formula & space group & method & result \\
\hline
Mg₄MoPt₁₅ & P4/mmm & r2SCAN meta-GGA & average net Bader charge per Mg atom 1.66 e; average net Bader charge per Mo atom 1.30 e; average net Bader charge per Pt atom -0.53 e \\
Se₄TiV & P2/m & r²SCAN+rVV10 & average net Bader charge per Ti atom 1.68 e; average net Bader charge per V atom 1.41 e; average net Bader charge per Se atom -0.77 e \\
Ca₄O₉Ru₂ & P2₁/c & r2SCAN meta-GGA & average net Bader charge per Ca atom 1.59 e; average net Bader charge per Ru atom 2.11 e; average net Bader charge per O atom -1.18 e \\
CaMn2Ga9 & P6/mmm & r2SCAN meta-GGA & average net Bader charge per Ca atom 1.42 e; average net Bader charge per Mn atom -0.01 e; average net Bader charge per Ga atom -0.16 e \\
CaCuY & I4mm & r2SCAN meta-GGA & average net Bader charge per Ca atom 1.18 e; average net Bader charge per Y atom 0.76 e; average net Bader charge per Cu atom -1.94 e \\
Ga₃GePt₄ & Pm & r2SCAN meta-GGA & average net Bader charge per Pt atom -0.77 e; average net Bader charge per Ga atom 0.81 e; average net Bader charge per Ge atom 0.67 e \\
CrNO₉RbU & P2₁/c & r2SCAN meta-GGA & average net Bader charge per Rb atom 0.93 e; average net Bader charge per Cr atom 2.21 e; average net Bader charge per U atom 3.08 e; average net Bader charge per N atom 0.90 e; average net Bader charge per O atom -0.79 e \\
Sm3CoGaS7 & P63 & r2SCAN meta-GGA & average net Bader charge per Sm atom 1.98 e; average net Bader charge per Co atom 0.94 e; average net Bader charge per Ga atom 1.32 e; average net Bader charge per S atom -1.17 e \\